First-principles data

crystal  symmetry  method  a-axis lattice constant [angstrom]  calculated density [g/cm^3]  avg. NN distance r$_{NN}$ [angstrom]  mean Sn–neighbor distance (6 nearest neighbors) [angstrom]  observed
cubic CsSnI3  Pm-3m  DFT-PBEsol  6.160  4.492  3.335  3.080  a = 6.219 Å (α, cubic perovskite, high-temperature phase, stable above 426 K)